r2SCAN+rVV10 with HSE06 band edges run on AlInSb2 (R3m), O_Sb, site 3a at 0 0 0.62, in the growth that favours it most finished: formation energy with Fermi level in mid gap = 3.26 eV
r2SCAN with HSE06 band edges run on AsPSnZn (I212121), P_As, in the growth that favours it most finished: formation energy with Fermi level in mid gap = -0.04 eV
r2SCAN+rVV10 with HSE06 band edges run on cristobalite-like GeSe2 (I-42d), Ge on Se's site, in the growth that favours it most (remark: further charges may be stable) finished: formation energy with Fermi level in mid gap = 1.27 eV
r2SCAN with HSE06 band edges run on tetragonal yttrium oxyfluoride, Mg_Y, in the growth that favours it most (remark: further charges may be stable) finished: formation energy with Fermi level in mid gap = 0.25 eV
r2SCAN with HSE06 band edges run on Pb(OH)I (Pnma), O vacancy, in equilibrium with the phases into which the crystal would decompose finished: formation energy with Fermi level in mid gap = 1.49 eV
r2SCAN+rVV10 with HSE06 band edges run on kawazulite (Bi2SeTe2), Te_Se, in the growth that favours it most finished: formation energy with Fermi level in mid gap = 0.15 eV
r2SCAN+rVV10 with HSE06 band edges run on GaInS₃ (Cmc2₁, #36), terbium at the indium position, at the defect's most favorable μ limit finished: formation energy with Fermi level in mid gap = 0.47 eV
r2SCAN+rVV10 with HSE06 band edges run on MoSeS (molybdenum sulfide selenide) (P-6m2), Se_S, in the growth that favours it most finished: formation energy with Fermi level in mid gap = -0.07 eV